Computed values

At the DD-PBE0 on HSE06 geometries level, a manganese substitutional on aluminum ($\mathrm{Mn_{Al}}$) in Al1 N1 (charge +1, spin 3/2, about Cs symmetry, nucleus: Al with 4 N at 1.87 to 1.89 Å, 3.16 Å from the atom with the most spin, mean of 2 alike) shows a ²⁷Al quadrupolar coupling constant of -2.48 MHz and an integrated spin magnetization in the atom's Voronoi volume of 0.013 electrons.